First-principles data

With r2SCAN+rVV10, we obtain for the band of the antisymmetric deformation of CH3 bonded to Ru (2 modes per cell) at the reacting site after the step Pt(MeCp)Me3 → Pt(MeCp)Me2* + Me* on Ru(0001) with 0.25 ML of O in hcp hollows, (2×2) (1.0 nm² supercell) (remark: such values missed their lab check in r2SCAN+rVV10; the product may have lower forms) an intensity-weighted ⟨ν̃_harm⟩ of 1419 cm⁻¹ and a ν̃_harm with H replaced by ²H of 1031 cm⁻¹.

With rev-vdW-DF2, we obtain for the band of the antisymmetric deformation of CH3 bonded to Al (2 modes per cell) at the reacting site after the step O-H* + O-AlMe2* → (O)2AlMe* + CH4 (earlier: AlMe3 monomer binds at O-H and loses Me as CH4) on a-InGaZnO4 surface at a coverage of 6.9 OH/nm² (1.2 nm² supercell) (remark: such values missed their lab check in r2SCAN+rVV10; one small patch, and a learned potential made the glass; the product may have lower forms) an intensity-weighted ⟨ν̃_harm⟩ of 1397 cm⁻¹.

Calculations on the band of the antisymmetric deformation of CH3 bonded to Si (mixed with the umbrella of CH3 bonded to N; 4 modes per cell) at the reacting site after the step SiMe2(NMe2)2 → SiMe2(NMe2)* + NMe2* on HfO2(-111) (monoclinic, clean surface) (1.3 nm² supercell) with r2SCAN+rVV10 (remark: such values missed their lab check in r2SCAN+rVV10; the product may have lower forms) yield an intensity-weighted ⟨ν̃_harm⟩ of 1442 cm⁻¹ and a ν̃_harm with H replaced by ²H of 1040 cm⁻¹.

Calculations on the Si_{Al}-Ge_{Al} associate in corundum (aluminium oxide) (charge -2, C3 symmetry, local vibrational mode: the highest of 2, 2-fold degenerate) with r²SCAN (remark: its lab check passed, but had no case like this) yield a harmonic vibrational frequency of 986 cm⁻¹ and a harmonic frequency with the defect's ²⁸Si replaced by ³⁰Si of 974 cm⁻¹.

With HSE06 at r2SCAN's lattice, we obtain for P on Si's site next to a vacancy of Si in 4H-SiC (P63mc) (4H polytype, charge -1, Cs symmetry, local vibrational mode: the highest of 2, mainly a stretch of C-P) a harmonic vibrational frequency of 1038 cm⁻¹.

With r2SCAN+rVV10, we obtain for the band of the torsion of OH bonded to Si (one mode per cell) at the reacting site before the step O-H* + SiMe3(NEt2) → O-SiMe2(NEt2)* + CH4 on a-SiO2 surface at a coverage of 4.1 OH/nm² (1.5 nm² supercell) (remark: such values missed their lab check in r2SCAN+rVV10; one small patch, and a learned potential made the glass; less sure, as it couples to atoms that were held) a harmonic frequency of 504 cm⁻¹ and a ν̃_harm with H replaced by ²H of 365 cm⁻¹.

Calculations on the band of the rock of CH3 bonded to O (2 modes per cell) at the reacting site before the step OMe* + H* → MeOH (earlier: MeOH dissociates at a bond to H) on bare molybdenum (110) substrate (1.1 nm² supercell) with rev-vdW-DF2 (remark: such values missed their lab check in r2SCAN+rVV10) yield an intensity-weighted ⟨ν̃_harm⟩ of 1126 cm⁻¹.

With rev-vdW-DF2, we obtain for the band of the bend of OH bonded to Al (2 modes per cell) at the reacting site after the step O-H* + HfCl4 → O-HfCl3* + HCl on AlN(10-10), with one OH on each top Al and one H on each top N (0.9 nm² cell) (remark: the product may have lower forms) an intensity-weighted ⟨ν̃_harm⟩ of 695 cm⁻¹.

Calculations on the band of the N-H stretch of hydrogen-bonded NH2 bonded to Ga (one mode per cell) at the reacting site after the step N-H* + HfCl4 → N-HfCl3* + HCl on NH2/H-terminated GaN(10-10) (one NH2 on each surface Ga, one H on each surface N) (1.0 nm² supercell) with GGA-PBEsol (remark: the product may have lower forms) yield a harmonic frequency of 3094 cm⁻¹.

Calculations on the band of the Hf-Cl stretch of Cl bonded to Hf (one mode per cell) at the reacting site after the step O-H* + O-HfCl3* → (O)2HfCl2* + HCl (earlier: HfCl4 binds at O-H and loses Cl as HCl) on hydroxylated hexagonal La2O3(0001) with 10.0 × 10¹⁴ OH per cm² (1.2 nm² supercell) with GGA-PBEsol (remark: such values missed their lab check in r2SCAN+rVV10; one of several forms of this termination; the product may have lower forms; less sure, as it couples to atoms that were held) yield a harmonic frequency of 318 cm⁻¹.

Calculations on the Sb_{Ge}-B_{Ge} associate in germanium (at the measured lattice, charge 0, C3v symmetry, local vibrational mode: the highest of 2, 2-fold degenerate) with RPBE yield a harmonic frequency calculated in the 64-atom host supercell with one k-point of 572 cm⁻¹.

With r²SCAN, we obtain for Ca on Zr's site next to N on O's site in monoclinic ZrO2 (P21/c) (charge +3, at a 3-fold site of O, C1 symmetry, local vibrational mode: the 3rd highest of 3) (remark: its lab check passed, but had no case like this; the structure may be metastable in r2SCAN) a harmonic vibrational frequency of 892 cm⁻¹ and a ν̃_harm (¹⁴N → ¹⁵N at the defect's N) of 888 cm⁻¹.

With rev-vdW-DF2, we obtain for the band of the rock of CH2 bonded to C and Ir (mixed with the skeletal bend at C bonded to three C and Pt; one mode per cell) at the reacting site after the step Pt(MeCp)Me3 → C9H15Pt* + H* (Pt(MeCp)Me3 dissociates at a C-H bond of the ring's methyl) on (2×2)-O/Ir(111), 0.25 ML in fcc hollow sites (1.0 nm² supercell) (remark: such values missed their lab check in r2SCAN+rVV10; the product may have lower forms; less sure, as it couples to atoms that were held) a harmonic frequency of 335 cm⁻¹.

With rev-vdW-DF2, we obtain for the band of the C-C stretch of CH bonded to two C (mixed with the bend of CH bonded to two C; 2 modes per cell) at the reacting site after the step Si-H* + Ir(acac)3 → Si-Ir(acac)2* + Hacac on Si(100)-(2×1):H with one H bonded to each Si of every dimer (1.2 nm² supercell) (remark: the product may have lower forms) an intensity-weighted ⟨ν̃_harm⟩ of 1506 cm⁻¹.

Calculations on the band of the Si-N stretch of NH2 bonded to Si (mixed with the motion of the slab's own bonds; 2 modes per cell) at the reacting site after the step N-H* + Ru(EtCp)(dmpd) → N-Ru(EtCp)* + Hdmpd (dmpd = 2,4-dimethylpentadienyl) on β-Si3N4(0001) with 6.0 NH2 and 6.0 NH per nm² (1.5 nm² cell) with rev-vdW-DF2 (remark: such values missed their lab check in r2SCAN+rVV10; the product may have lower forms) yield an intensity-weighted ⟨ν̃_harm⟩ of 834 cm⁻¹.

With r²SCAN, we obtain for the Si_{Ga}-N_{O} associate in beta-gallia (C2/m, No. 12) (charge 0, at a 4-fold site of O and a 4-fold site of Ga, Cs symmetry, local vibrational mode: the 3rd highest of 4) (remark: its lab check passed, but had no case like this; may lie within the host's longitudinal optical band) a harmonic vibrational frequency of 831 cm⁻¹, a harmonic frequency with the defect's ²⁸Si replaced by ³⁰Si of 826 cm⁻¹ and a ν̃_harm (¹⁴N → ¹⁵N at the defect's N) of 830 cm⁻¹.